Computed values

| Compound | System | Method | Remark | Result |
|---|---|---|---|---|
| amorphous Al2O3 slab terminated by 7.2 F per nm² | reaction F* + MoOCl4 → MoOFCl4* (bound by one of its O in the place of that F), 1.11 nm² cell | r2SCAN+rVV10 | one patch of a glass that a learned potential made; the slab has a lower form | Bader charge of the reacting Al atom at the transition state 2.59 e; Bader charge of the reacting F atom at the transition state -0.75 e; Bader charge of the reacting Mo atom at the transition state 2.53 e; Bader charge of the reacting O atom at the transition state -1.03 e |
| α-cristobalite SiO2(101) surface with a single-silanol density of 4.9 nm⁻² | reaction O-AlEt2* → O-AlHEt* + CH2=CH2 (β-hydride elimination; following O-H* + AlEt3 → O-AlEt2* + C2H6; the grafted Al is bonded to one O and one OH of the surface), 1.63 nm² cell | r2SCAN+rVV10 | - | Bader charge of the reacting Al atom at the transition state 2.42 e; Bader charge of the reacting H atom at the transition state -0.54 e |